Li2NaAsF6 (R3); DFT-r2SCAN; r2SCAN E_g w/o SOC: 5.75 eV
Bi4GeTe7 (P-3m1); DFT-r2SCAN; r2SCAN E_g w/o SOC: 0.81 eV [expt.: band gap = 0.21 eV (electrical resistivity)]
RaSrI4 (R-3m); DFT-r2SCAN; r2SCAN E_g w/o SOC: 3.84 eV
Ag2AsS2 (Pc); DFT-r2SCAN; r2SCAN E_g w/o SOC: 0.82 eV
strontium platinum oxide Sr2Pt3O8 (R-3m); DFT-r2SCAN; r2SCAN E_g w/o SOC: 0.99 eV
potassium yttrium neptunium oxide K2YNpO6 (Fm-3m); DFT-r2SCAN; r2SCAN E_g w/o SOC: 1.42 eV
PSe2 (C2/m); DFT-r2SCAN; r2SCAN E_g w/o SOC: 0.56 eV
thallium radium oxide Tl2RaO2 (R-3m); DFT-r2SCAN; r2SCAN E_g w/o SOC: 1.64 eV
potassium indium gallium iodide KInGa2I4 (P2/m); DFT-r2SCAN; r2SCAN E_g w/o SOC: 1.61 eV
strontium niobium nitride Sr2NbN3 (C2/c); DFT-r2SCAN; r2SCAN E_g w/o SOC: 2.70 eV
C8H10BaN4O8 (P-1); DFT-r2SCAN; r2SCAN E_g w/o SOC: 3.97 eV
Cs2NaGaP2 (Ibam); DFT-r2SCAN; r2SCAN E_g w/o SOC: 1.74 eV